| crystal | case | theory | minimum principal value of the onsite force-constant tensor Φ$_{ii}$ of the vanadium atom [eV/Å²] | on-site force constant of V along the intermediate principal axis [eV/Å²] | on-site spring constant k$_{max}$ of vanadium in the direction of greatest stiffness [eV/Å²] |
|---|---|---|---|---|---|
| zincite (zinc(II) oxide) | vanadium dopant on a Zn site, charge state +1, 2 unpaired electrons | r2SCAN | 17.4 | 20.3 | 20.3 |